Calculations on tetragonal TiVC [No. 129] (on the lattice of TiVN) with PBEsol yield a calculated bandgap energy of 0.00 eV.

With BEEF-vdW, we obtain for monoclinic BaCF [No. 12] (+2.4% biaxial strain in the (001) plane) an average volume per atom of 22.9 Å^3/atom.

Calculations on trigonal Al₄AsSb₃ [No. 156] with PBEsol yield a C33 of 117.8 GPa, a C44 of 24.00 GPa, a Poisson's ratio (Voigt–Reuss–Hill average) of 0.277, a hardness (Vickers, empirical estimate) of 4.492 GPa, a longitudinal sound speed in the polycrystalline material of 4.829 km/s and a vt (polycrystal) of 2.683 km/s.

With HISS+SOC, we obtain for monoclinic Y₄GaPS₂ [No. 10] an average volume per atom of 22.7 Å^3/atom.

Calculations on rhombohedral NaAgCaPbCl₆ [No. 146] with PBEsol yield an ε∞ (isotropic average) of 3.535, a long-wavelength refractive index n∞ averaged over polarisation directions of 1.880 and an optical anisotropy Δn (ne − no) of 0.002.

Calculations on rhombohedral Y₂GaTe [No. 166] with PBEsol yield an orientationally averaged ρλ figure of merit of 22.55 10⁻¹⁶ Ω m², a ρ0λ within the basal plane of 17.97 10⁻¹⁶ Ω m², a bulk resistivity × MFP, c direction of 45.96 10⁻¹⁶ Ω m², a Poisson's ratio (Voigt–Reuss–Hill average) of 0.297, a longitudinal sound speed in the polycrystalline material of 4.220 km/s and a vt (polycrystal) of 2.268 km/s.

Calculations on Cu2GeSSe2 [Cmc21] (+2.4% biaxial strain in the (010) plane) with r2SCAN (remark: without LO-TO splitting) yield a highest phonon wavenumber at q = 0 (without LO–TO splitting) of 317 cm-1.

With rSCAN, we obtain for CdHgZn2Te4 [R3m] (remark: doubtful: it includes the strain energy of another functional's geometry) a heat of formation of -0.44 eV/atom.